Calculated properties

HSEsol gives Cu3Sn (space group P63/mmc) a density of states within about 0.4 eV of the Fermi energy of 0.206 states/eV per atom.